Calculated properties

| Compound | Case | Method | Remark | Core-level W 4f7/2 binding energy (from the Fermi level, calibrated to one measured line) [eV] | Core-level W 4f7/2 binding-energy shift (relative to the substrate's own line) [eV] |
|---|---|---|---|---|---|
| W(110)-(2×1)-O (θ = 1/2, 3-fold hollow sites) | surface W atom (bonded to O and 10 W, and to 2 O of the adsorbate; 1.1 Å below the adsorbate-free surface's top heavy atom) beside reacted RuO4 (split into O2Ru (on W) and 2 × O (on W)), adsorbed at a surface density of 0.88 × 10¹⁴ per cm² | RPBE ΔSCF on r²SCAN+rVV10 geometries | its lab check passed, but had no case like this; other products may be lower | 31.91 | 0.52 |